Simulation summary

At the SevenNet-l3i5 (machine-learned potential) level, Fe$_2$CoNi (Pmma) (+2% biaxial strain in the (010) plane) shows an average volume per atom of 11.5 Å³/atom.
According to PET-OMAD-S (machine-learned potential), TaW$_2$MoP$_4$ (Cm) (remark: without LO-TO splitting) has a highest-frequency Γ mode without LO–TO splitting of 435 1/cm.